r²SCAN predicts that Al$_3$Hf$_2$Li (R$\bar{3}$m) has a shear modulus of elasticity of 86 GPa and a Young's modulus of elasticity of 204 GPa.